r²SCAN+rVV10 predicts that Tl₂TeS₂ in #44 has a formation energy of -0.3 eV per atom.